| crystal | case | method | remark | result |
|---|---|---|---|---|
| gas-phase reaction MoOBr4 → MoBr4 + O | - | a collision-limit estimate on r2SCAN-D4//PBE0-D3(BJ) with Lindemann falloff | not checked against measurements | log10 of an upper bound on the rate constant in s⁻¹ (300 °C, in 100 Pa of N2) -26.1 |
| Pd (single atom) / free-standing 1L h-BN with tetravacancy (1 N + 3 adjacent atoms missing) | - | r2SCAN+rVV10 | not checked against measurements; the top is a crossing of two electronic states; assumes that the spin changes freely; leaving the opening costs more | barrier to pass through the sheet from where it lands 0.01 eV |
| AlN | interstitial N, lowest-energy configuration for each charge state | DFT-HSE06 | not checked against measurements | lowest principal value of the elastic dipole (positive if it expands the crystal) (charge -1, Fermi level at the valence band top) 5.2 eV; middle principal value of the elastic dipole (positive if it expands the crystal) (charge -1, Fermi level at the valence band top) 12.9 eV; highest principal value of the elastic dipole (positive if it expands the crystal) (charge -1, Fermi level at the valence band top) 23.7 eV |
| sinoite (Si2N2O) | Ti substitutional on Si, lowest-energy configuration for each charge state | DD-r2SCAN | the supercell may bias an open shell's anisotropy; not checked against measurements | lowest principal value of the elastic dipole (positive if it expands the crystal) (charge -1, Fermi level at the valence band top) 6.8 eV; middle principal value of the elastic dipole (positive if it expands the crystal) (charge -1, Fermi level at the valence band top) 13.5 eV; highest principal value of the elastic dipole (positive if it expands the crystal) (charge -1, Fermi level at the valence band top) 18.2 eV |